Simulation summary

At the r²SCAN level, La2Co7 (R-3m, #166) shows a crystal density of 8.25 g/cm3. According to r²SCAN, GdGa6 (P4/nbm) has a crystal density of 7.17 g/cm3. According to r²SCAN, Y2FeIn3 (P6_3/mmc, #194) has a crystal density of 6.95 g/cm3. According to r²SCAN, PuRu3B2 (P6/mmm) has a crystal density of 12.1 g/cm3. At the r²SCAN level, Cu2AuAsSe4 (I-42m, #121) shows a crystal density of 6.56 g/cm3. According to r²SCAN, Ag2CrSe2F (Pmmn, #59) has a crystal density of 6.70 g/cm3. At the r²SCAN level, La2Rh3Au4 (Fmmm, #69) (remark: elastically unstable) shows a crystal density of 13 g/cm3. At the r²SCAN level, Ba3Ti3O6(BO3)2 (P-62m, #189) shows a crystal density of 4.99 g/cm3. According to r²SCAN, AuRh5Se8 (F-43m, #216) (remark: elastically unstable) has a crystal density of 7.86 g/cm3. According to r2SCAN+rVV10, Sr2SiSe2S2 (P2_1/m, #11) has a crystal density of 3.88 g/cm3. According to r²SCAN, ordered Sr0.75Ca0.25TiO3 (C2, #5) has a crystal density of 4.85 g/cm3. At the r²SCAN level, bismuth tungstate (Aea2, #41) shows a crystal density of 9.23 g/cm3. When Bi2WO6 (Pca21) is measured, the density is 9.5 g/cm³. According to r²SCAN, YSc2Ag2 (Cmcm) has a crystal density of 5.82 g/cm3. At the r²SCAN level, Ca2Au4Ga3Sb (P-4m2, #115) shows a crystal density of 9.28 g/cm3. According to r²SCAN, U4Tc7Ge6 (Im-3m, #229) has a crystal density of 12 g/cm3. According to r2SCAN+U, Sr2CoOsO6 (P-1, #2) has a crystal density of 7.03 g/cm3. At the r2SCAN+U level, HfTiMoO6 (P4_2nm, #102) shows a crystal density of 6.70 g/cm3. At the r²SCAN level, Sr2Ga3Si (P-6m2, #187) shows a crystal density of 4.61 g/cm3. At the r2SCAN+rVV10 level, C8H6Br2CdN4 (Cmcm, #63) shows a crystal density of 2.64 g/cm3. According to r2SCAN+rVV10, Ce2PbAt2 (P-3m1, #164) has a crystal density of 7.34 g/cm3 and a formation energy per atom including spin-orbit coupling of -1.035 eV per atom. According to r²SCAN, BaNiPdSb2 (I-4m2, #119) has a crystal density of 7.55 g/cm3. At the r2SCAN+rVV10 level, Pb3SnTe4 (Pmn21) shows a crystal density of 6.55 g/cm3. According to r²SCAN, Y2Pt3ZnSn4 (P-4m2, #115) has a crystal density of 10 g/cm3. According to r2SCAN+U, FeTiF6 (Immm, #71) has a crystal density of 2.98 g/cm3. At the r²SCAN level, Fe5Te4 (C2/m, #12) shows a crystal density of 7.21 g/cm3. According to r²SCAN, Sr2NiCu3Sn4 (P-4m2, #115) has a crystal density of 6.84 g/cm3. According to r²SCAN, NbWMoCr (F-43m) has a crystal density of 11.6 g/cm3. At the r2SCAN+U level, Bi2MgCrO6 (P-1, #2) shows a crystal density of 8.35 g/cm3. According to r2SCAN+rVV10, BiInSe3 (Cmc2_1, #36) (remark: elastically unstable) has a crystal density of 6.64 g/cm3. According to r2SCAN+U, Sr3FeSn2O9 (P-3m1, #164) has a crystal density of 6.07 g/cm3. According to r²SCAN, Sr2NiPd4Ge3 (P-4m2, #115) has a crystal density of 7.57 g/cm3. At the r2SCAN+rVV10 level, InTaS2 (P6_3/mmc, #194) shows a crystal density of 7.44 g/cm3.